rev-vdW-DF2 gives the dissociation of adsorbed CH3C(CH2)NH2 into adsorbed CH3C(CH)NH2 and H on Pt(111) (remark: not checked against measurements) a surface reaction energy ΔE, each adsorbate in its own cell of 0.16 eV.
optB88-vdW//rev-vdW-DF2 predicts that the reaction Mo(PF3)6* → Mo(PF3)5* + PF3* on Mo/Si-terminated tetragonal MoSi2(110) (remark: this method puts whole depositions too far uphill) has a surface reaction energy ΔE, each adsorbate in its own cell of -1.50 eV.
r2SCAN+rVV10//rev-vdW-DF2 predicts that the reaction Hf(CH3)2Cp2* + H* → Hf(CH3)2(Cp)* + CpH* on Si-terminated HfSi(210) (axes b < c < a) (remark: this method puts whole depositions too far uphill) has a surface reaction energy ΔE, each adsorbate in its own cell of -0.51 eV.
optB88-vdW//rev-vdW-DF2 predicts that NH3* + Cl* -> NH2* + HCl* on Al/Ru-terminated RuAl (110) (remark: not checked against measurements) has a surface reaction energy ΔE, each adsorbate in its own cell of 1.44 eV.
PBE0-D3(BJ) on r2SCAN+rVV10 geometries gives the reaction Si-C + CH3OH → Si-OCH3 + H-C of one molecule with one Si-C bond in a-SiC:H (42 at.% H, Si40C44H60) (single typical site, bond length 1.89 Å, first shell of target Si: 4 C, of leaving C: 2 H and 2 Si, angles to the bond at C: 105°, 107°, 115°) (remark: the same calculation in r2SCAN+rVV10 missed its lab check on reaction energies; the glass is a bond-switching model; other bonds change too) a ΔE_rxn (vs. free molecule + empty glass, negative = favourable) of 1.48 eV.
r2SCAN+rVV10//rev-vdW-DF2 predicts that the loss of one H atom from adsorbed CH3OH to the Ir(111) surface, leaving CH3O* and H*, at a chlorine precoverage of 7.8 atoms per nm² (in-plane cell area 1.03 nm²) (remark: not checked against measurements; the layer rearranges into a higher form than its reference, and a lower one may exist; the search may have missed a lower arrangement of the layer) has a surface reaction energy ΔE, each adsorbate in its own cell of 1.17 eV.
rev-vdW-DF2 predicts that the reaction CpH* → (Cp)* + H* on Ni-terminated δ-Ni2Si(100) (axes b < a < c) precovered with 15.3 Si per nm² (1.05 nm² cell) (remark: not checked against measurements; the surface itself rearranges) has a surface reaction energy ΔE, each adsorbate in its own cell of 0.20 eV.
HSE06-D3(BJ)//r2SCAN+rVV10 predicts that the etch step (*Si)(*SiH)2SiBr + Br2(g) → (*Si)(*SiH)SiBr2 + *SiHBr (Br2 breaking the Si-Si chain bond) on Si(110), with one H on each top Si atom (1.25 nm² cell) (remark: not checked against measurements; a ligand bridges two atoms, which the equation doesn't show; other bonds change too) has an energy change on forming the product from the separated reactants of 0.34 eV.
RPBE//rev-vdW-DF2 gives the reaction AlH(CH3)Cl* → Al(CH3)Cl* + H* on Al-terminated Ni2Al3(10-11) (remark: this method puts whole depositions too far uphill) a surface reaction energy ΔE, each adsorbate in its own cell of 0.22 eV.
RPBE//rev-vdW-DF2 predicts that the reaction CH3OH* + O* → CH3O* + OH* on Ru(0001) precovered with 9.8 O per nm² (1.02 nm² cell) (remark: not checked against measurements) has a surface reaction energy ΔE, each adsorbate in its own cell of 0.35 eV.
optB88-vdW//rev-vdW-DF2 gives the dissociation of adsorbed CH3CH2I into adsorbed CH3CHI and H on Rh(111) at an EtCp precoverage of 1.9 nm⁻² (in-plane cell area 1.57 nm²) (remark: not checked against measurements) a surface reaction energy ΔE, each adsorbate in its own cell of 0.45 eV.
r2SCAN+rVV10//rev-vdW-DF2 predicts that the AlF3* → AlF2* + F* step on Al-terminated D0₂₃-ZrAl3(110) (remark: this method puts whole depositions too far uphill) has a surface reaction energy ΔE, each adsorbate in its own cell of 0.36 eV.
optB88-vdW//rev-vdW-DF2 gives AlClF2(ads) → AlF2(ads) + Cl(ads) on Al-terminated NiAl(100) (remark: this method puts whole depositions too far uphill) a surface reaction energy ΔE, each adsorbate in its own cell of 0.03 eV.
optB88-vdW//rev-vdW-DF2 predicts that SiH2I2(ads) → SiH2I(ads) + I(ads) on C54 TiSi2(111) (Si termination, CH3CH(CH3)O precoverage 4.4 nm⁻²) (in-plane cell area 1.36 nm²) (remark: not checked against measurements; the surface itself rearranges; the layer rearranges into a lower form than its reference; an adsorbed state may be short-lived; the layer rearranges into a higher form than its reference, and a lower one may exist; the layer has a lower arrangement that the search missed; the search may have missed a lower arrangement of the layer) has a surface reaction energy ΔE, each adsorbate in its own cell of 0.20 eV.
RPBE//r2SCAN+rVV10 gives the ligand transfer F* + AlCl(CH3)2 → CH3* + AlFCl(CH3), which hands CH3 to the added Zr atom (originally bonded to 6 F) on β-ZrF4(100) with one additional formula unit of ZrF4 (surface area of 1.54 nm² per cell) (remark: not checked against measurements; a surface atom is also pulled from its site) a ΔE_rxn (separated reactants → adsorbed products, before desorption) of -0.43 eV.